Formula & Symmetry & Case & Theory & Result \\
\hline
HfY$_7$B$_{16}$ & P6/mmm & - & r2SCAN & net magnetization 0.00 μ_B/atom \\
Cs3Al2H3F6 & P63/mmc & - & r2SCAN+rVV10 & volumetric mass density 3.75 g/cm^3; atomization energy per atom 4.09 eV/atom \\
ReFeB4 & Pmma & (001) surface & PBEsol & surface formation energy 2.78 J m-2 \\
Pd$_{25}$Hf$_5$Te$_8$ & I4/m & - & r2SCAN & enthalpy of formation -0.60 eV/atom \\